Within rev-vdW-DF2 + harmonic transition-state theory, migration of the O atom deeper into Rh at its (111) surface (O coverage 5.3 nm⁻² (3 per cell), least strongly bound atom, lowest-energy adsorption site → lowest-energy subsurface site (depth ≤ 2.15 Å), others stay on the surface) (remark: not checked against measurements) is found to have a common logarithm of the first-order rate constant (s⁻¹) at 200 °C of -12.0, a common logarithm of the first-order rate constant (s⁻¹) at 300 °C of -7.7 and a common logarithm of the first-order rate constant (s⁻¹) at 400 °C of -4.7.
Within transition-state theory on r2SCAN+rVV10, the reaction Sr-O + H2O → Sr-OH + H-O of one molecule with one Sr-O bond in SrTiO3 with an amorphous structure (at a representative 2.59 Å Sr–O bond, with the attacked Sr coordinated by 7 O, and the leaving O by 1 Ti and 3 Sr at 89°, 97° and 110° to that bond) (remark: not checked against measurements; a learned potential made the glass; other bonds change too; may be several orders of magnitude too high; the search is unsure in glasses with a metal; the attacked bond doesn't fully break; no tunnelling or back reaction) is found to have a log10 of the reaction rate constant k in s⁻¹ at 25 °C, starting from the molecular precursor state beside the bond of 11.1 and a log10 of the number of reactions per bond per second at 25 °C when equilibrated with the gas at 1 bar of 3.2.
The reaction Si-N + NH3 → Si-NH2 + H-N of one molecule with one Si-N bond in a-SiBCN (8 at.% H, Si28B24N54C8H10 supercell) (one 1.84 Å bond screened for low saddle-point and product energies, nearest neighbours 4 N for the attacked Si and 3 Si for the leaving N, whose remaining bonds lie 108° and 129° from this one) was studied in transition-state theory on r2SCAN+rVV10 (remark: not checked against measurements; the glass is a bond-switching model; this glass's gap and easiest reactions may be those of defects; no tunnelling or back reaction), where its log10 of the reaction rate constant k in s⁻¹ at 400 °C, starting from the molecular precursor state beside the bond equals 7.7, its log10 of the number of reactions per bond per second at 400 °C when equilibrated with the gas at 1 bar equals 7.7, its log10 of the reaction rate constant k in s⁻¹ at 900 °C, starting from the molecular precursor state beside the bond equals 9.8 and its log10 of the number of reactions per bond per second at 900 °C when equilibrated with the gas at 1 bar equals 7.3.
the gas-phase reaction AlH2Br → AlBr + H2 was studied in transition-state theory on CCSD(T)//PBE0-D3(BJ) with Lindemann falloff (remark: the same calculation in ωB97M-V missed its lab check on main-group rates), where its log₁₀ of the unimolecular rate constant k_uni (s⁻¹) at 300 °C in 100 Pa of N2 equals -16.3.
The reaction Zr-O + NH3 → Zr-NH2 + H-O of one molecule with one Zr-O bond in amorphous ZrO2 (at one 2.02 Å bond picked as typical, with the attacked Zr bonded to 7 O, and the leaving O to 3 Zr at angles of 107° and 145° to the bond) was studied in transition-state theory on r2SCAN+rVV10 (remark: not checked against measurements; a learned potential made the glass; other bonds change too; the search is unsure in glasses with a metal; includes the molecule's move from another atom, where it may react more easily; rough, as the saddle's unstable mode wasn't resolved; the attacked bond doesn't fully break; no tunnelling or back reaction), where its log10 of the reaction rate constant k in s⁻¹ at 400 °C, starting from the molecular precursor state beside the bond equals 6.0 and its log10 of the reaction rate constant k in s⁻¹ at 900 °C, starting from the molecular precursor state beside the bond equals 9.1.
Within transition-state theory on PBE0-D3(BJ) with Lindemann falloff, the gas-phase reaction Si(CH3)3(N(C(CH3)(NCH3))(CH3)) → Si(CH2)(CH3)(N(C(CH3)(NCH3))(CH3)) + CH4 (remark: the same calculation in ωB97M-V missed its lab check on main-group rates) is found to have a log₁₀ of the unimolecular rate constant k_uni (s⁻¹) at 300 °C in 100 Pa of N2 of -14.8.
The reaction B-O + HF → B-F + H-O of one molecule with one B-O bond in B/P co-doped amorphous silica (3 B and 2 P per 14 Si, Si28B6P4O75 supercell) (for cleavage of an individual 1.37 Å B–O bond chosen for a low-lying transition state, target B bearing 3 O, departing O shared by 1 B and 1 Si, bridging angle 127°) was studied in transition-state theory on r2SCAN+rVV10 (remark: not checked against measurements; the glass is a bond-switching model; may be several orders of magnitude too high; no tunnelling or back reaction), where its log10 of the reaction rate constant k in s⁻¹ at 25 °C, starting from the molecular precursor state beside the bond equals -3.3 and its log10 of the number of reactions per bond per second at 25 °C when equilibrated with the gas at 1 bar equals -3.4.
The reaction Ge-O + HF → Ge-F + H-O of one molecule with one Ge-O bond in GeO2 with an amorphous structure (representative scissile bond of 1.75 Å, attacked Ge center 4-fold coordinated by O, departing O 2-fold by Ge with a bond angle of 132°) was studied in transition-state theory on r2SCAN+rVV10 (remark: not checked against measurements; a learned potential made the glass; other bonds change too; may be several orders of magnitude too high; rough, as the saddle's unstable mode wasn't resolved; the attacked bond doesn't fully break; no tunnelling or back reaction), where its log10 of the reaction rate constant k in s⁻¹ at 25 °C, starting from the molecular precursor state beside the bond equals -0.3 and its log10 of the number of reactions per bond per second at 25 °C when equilibrated with the gas at 1 bar equals -1.0.
Within transition-state theory on ωB97M-V//PBE0-D3(BJ) with Lindemann falloff, the gas-phase reaction SiH3N(C(CH3)(NCH(CH3)2))(CH(CH3)2) → SiHN(C(CH3)(NCH(CH3)2))(CH(CH3)2) + H2 (remark: this method missed its lab check on main-group rates) is found to have a log₁₀ of the unimolecular rate constant k_uni (s⁻¹) at 300 °C in 100 Pa of N2 of -8.2.
Within rev-vdW-DF2 + harmonic transition-state theory, near-surface N out-diffusion in Mo(110) (10.7 N/nm² adlayer (6 per cell), initial state: weakest-bound atom at its most stable site up to 2.15 Å deep, final state: at its most stable surface site, others adsorbed throughout) (remark: not checked against measurements; the saddle leads to a state with another adatom moved) is found to have a common logarithm of the first-order rate constant (s⁻¹) at 200 °C of -3.5, a common logarithm of the first-order rate constant (s⁻¹) at 300 °C of -0.5 and a common logarithm of the first-order rate constant (s⁻¹) at 400 °C of 1.5.
The reaction Si-O + HF → Si-F + H-O of one molecule with one Si-O bond in MgSiO3 with an amorphous structure (at a representative 1.61 Å Si–O bond, with the attacked Si coordinated by 4 O, and the leaving O by 2 Si and 1 Mg at 126° and 130° to that bond) was studied in transition-state theory on r2SCAN+rVV10 (remark: not checked against measurements; a learned potential made the glass; other bonds change too; the search is unsure in glasses with a metal; includes the molecule's move from another atom, where it may react more easily; the attacked bond doesn't fully break; a higher saddle may lie on the way; no tunnelling or back reaction), where its log10 of the reaction rate constant k in s⁻¹ at 400 °C, starting from the molecular precursor state beside the bond equals 1.8 and its log10 of the reaction rate constant k in s⁻¹ at 900 °C, starting from the molecular precursor state beside the bond equals 6.8.
Within RPBE + harmonic transition-state theory on rescaled rev-vdW-DF2 geometries and vibrations, fluorine ingress at the Al/Co-terminated (110) face of CoAl (1.5 × 10¹⁴ F atoms/cm², from the preferred adsorption site to the preferred site up to 2.15 Å below the surface) (remark: not checked against measurements) is found to have a common logarithm of the first-order rate constant (s⁻¹) at 200 °C of -32.4, a common logarithm of the first-order rate constant (s⁻¹) at 300 °C of -24.6 and a common logarithm of the first-order rate constant (s⁻¹) at 400 °C of -19.2.
near-surface N out-diffusion in Ir(111) (5.2 nitrogen adatoms per square nanometer (3 per cell), all left on the surface but the most weakly bound, which reaches its best buried site no deeper than 2.15 Å from its best site 2.15 to 4.3 Å down) was studied in r2SCAN+rVV10 + harmonic transition-state theory on rescaled rev-vdW-DF2 geometries and vibrations (remark: not checked against measurements), where its common logarithm of the first-order rate constant (s⁻¹) at 200 °C equals -10.4, its common logarithm of the first-order rate constant (s⁻¹) at 300 °C equals -6.3 and its common logarithm of the first-order rate constant (s⁻¹) at 400 °C equals -3.4.
oxygen ingress at the Al/Ir-terminated (110) face of IrAl (2.0 × 10¹⁴ O atoms/cm², from the preferred adsorption site to the preferred site up to 2.15 Å below the surface) was studied in rev-vdW-DF2 + harmonic transition-state theory (remark: not checked against measurements), where its common logarithm of the first-order rate constant (s⁻¹) at 200 °C equals -24.6, its common logarithm of the first-order rate constant (s⁻¹) at 300 °C equals -18.0 and its common logarithm of the first-order rate constant (s⁻¹) at 400 °C equals -13.4.
Within transition-state theory on r2SCAN+rVV10, the reaction Si-F + HF → Si-F + HF of one molecule with one Si-F bond in amorphous fluorinated silicon oxide (SiOF) with 7 at.% fluorine (simulation cell Si36F8O68) (a single 1.59 Å bond taken as typical, Si under attack has 1 Si–F and 3 Si–O bonds, leaving F is bonded to 1 Si) (remark: not checked against measurements; the glass is a bond-switching model; may be several orders of magnitude too high; no tunnelling or back reaction) is found to have a log10 of the reaction rate constant k in s⁻¹ at 25 °C, starting from the molecular precursor state beside the bond of -14.7 and a log10 of the number of reactions per bond per second at 25 °C when equilibrated with the gas at 1 bar of -14.8.
The reaction Si-Si + NH3 → Si-NH2 + H-Si of one molecule with one Si-Si bond in a-Si:H with 10 at.% H (H12Si108 model) (one typical bond, r = 2.37 Å, CN = 4 for the attacked Si and 4 for the leaving Si, all neighbors Si, leaving-atom angles to the bond 90°/96°/116°) was studied in transition-state theory on r2SCAN+rVV10 (remark: not checked against measurements; a learned potential made the glass; other bonds change too; may be several orders of magnitude too high; the highest of 2 saddles; includes the molecule's move from another atom, where it may react more easily; no tunnelling or back reaction), where its log10 of the reaction rate constant k in s⁻¹ at 25 °C, starting from the molecular precursor state beside the bond equals -0.9.